Simulation summary

[DFT-PBEsol] BaSrTi2O6 (space group Amm2): formation energy from the elements = -3.24 eV atom⁻¹
[PBE+U] Sr₃CaCo₂O₆ (space group No. 8): formation energy from the elements = -2.48 eV atom⁻¹
[PBE+D3(BJ)] NaBBr₄ (space group No. 63) (remark: doubtful: it relaxed to a cell whose proportions differ from the given one's by over 8%): formation energy from the elements = -1.07 eV atom⁻¹
[MACE-MPA-0 (machine-learned potential)] HfTaN2 (space group P4/mmm): formation energy from the elements = -1.36 eV atom⁻¹
[DFT (LDA)] Zn2ZrTiO6 (space group R-3), R-3 order with 100% unlike pairs (remark: doubtful: it includes the strain energy of another functional's geometry): formation energy from the elements = -2.75 eV atom⁻¹
[WC] CoNiSi2 (space group Pmm2) (remark: doubtful: it includes the strain energy of another functional's geometry): formation energy from the elements = -0.52 eV atom⁻¹
[PET-OMAD-S+D3(BJ) (machine-learned potential)] ScGaSb₂ (space group No. 156): formation energy from the elements = -0.15 eV atom⁻¹
[DFT (LDA)] MoReTe₄ (space group No. 187): formation energy from the elements = -0.06 eV atom⁻¹
[PET-MAD-S 1.6 (machine-learned potential)] ScGe2SbSe5 (space group P3m1) (remark: doubtful: it includes the strain energy of another functional's geometry): formation energy from the elements = -0.66 eV atom⁻¹
[DFT-PBE] ZrPt₇Si₅Ge₃ (space group No. 6): formation energy from the elements = -0.54 eV atom⁻¹
[SCAN] SrGeTeS₆ (space group No. 162) (remark: doubtful: it includes the strain energy of another functional's geometry): formation energy from the elements = -0.39 eV atom⁻¹
[DFT-PBE] Pd₄Ni₂Si₃ (space group No. 38) (remark: doubtful: it includes the strain energy of another functional's geometry): formation energy from the elements = -0.63 eV atom⁻¹